Crystal, Space group, System, Theory, Remark, Result
amorphous SiO2 with 4.1 F per nm², -, "etch step (*O)2SiF2 + HF(g) + H2O(g) → (*O)SiF3 + *OH + H2O(g) (HF breaking the Si-O back bond, with H2O as the proton's relay; once the site has reacted with 1 HF), at the Si that starts bonded to F at 1.56, F at 1.57, O at 1.60 and O at 1.60 Å, whose 1.60 Å bond breaks, 1.45 nm² cell", r2SCAN+rVV10, "one edge is a state of the slab's back; one patch of a glass that a learned potential made; one site of one small amorphous model; the surface is metastable, as it has a lower form", "highest occupied level of the slab (before the step, relative to vacuum) -8.84 eV; lowest unoccupied level of the slab (before the step, relative to vacuum) -2.33 eV; highest occupied level of the slab (after the step, with any gaseous product gone, relative to vacuum) -8.70 eV; lowest unoccupied level of the slab (after the step, with any gaseous product gone, relative to vacuum) -2.14 eV"
extra O atom at an interstitial site near the amorphous HfO2/amorphous InGa3Zn2O8 interface, -, "interface 2, 1.0 Å into a-InGa3Zn2O8, bonds to 1 Hf + 1 In + 2 O (q = +2) and to 2 Hf + 1 In (q = -2)", TASK, one site in one model; a metastable level in HSE06; the glass itself may hold the carrier; the defect moves or rebonds away from this site; the same calculation in HSE06 missed its lab check, transition level above valence band of amorphous InGa3Zn2O8 (0/-1) 2.01 eV
GaF3(01-12) at its fivefold site, -, "ligand transfer F* + BCl3 → Cl* + BFCl2, which hands Cl to a top Ga atom (originally bonded to 5 F; already with 2 Cl in place of as many F), 2.01 nm² cell", HSE06-D3(BJ)//r2SCAN+rVV10, not checked against measurements, adsorption energy before reaction (negative if bound) -1.11 eV
ferroelectric orthorhombic HfO2, -, "Mg_Hf defect, net spin moment: 0 μB for charge 0, 1 μB for charge -1", r2SCAN meta-GGA, "one charge is never the lowest (negative U); one vibration describes it poorly; from an extrapolated curve; such barriers missed their lab check, and real ones can be far lower", classical capture barrier from the configuration-coordinate curves (electron capture at charge 0) 0.01 eV
TiSi2, P6_222, "C40 phase, pure shear stress on the (11-21) plane in the [-12-1-3] direction", RPBE, not checked against measurements, engineering shear strain at the peak stress 24.5 %
sinoite (Si2N2O), -, "Mn_Si defect, charge -2, spin 5/2, about C1 symmetry, nucleus: Mn with 1 O at 1.92 Å and 3 N at 1.99 to 2.02 Å, part of the defect and with the most spin", HSE06 hybrid DFT, -, net spin on the atom (in its Voronoi cell) 4.538 electrons; net s spin on the atom (in its PAW sphere) 0.025 electrons; net p spin on the atom (in its PAW sphere) 0.068 electrons; net d spin on the atom (in its PAW sphere) 4.323 electrons
a-GaZnO (Ga:Zn = 1:2), -, "Ga atom (bonded to 4 O at 1.81 to 1.92 Å), quenched structure 7, no defects", LAK on r2SCAN geometries, such values missed their lab check; a learned potential made the glass, quadrupole coupling C_Q of ⁷¹Ga -17.7 MHz
"gas-phase reaction of the precursor Rh(hfac)(CO) with the co-reactant SiH2Cl2, giving Rh(SiH2Cl)(hfac)Cl(CO) by oxidative addition", -, hfac: hexafluoroacetylacetonate, ωB97X-D3(BJ), -, Hirshfeld charge on the Rh in the product 0.34 e